{"compound": "RuLu2O6", "space_group": "Pbca", "method": "r2SCAN", "formation enthalpy [eV/atom]": -2.58}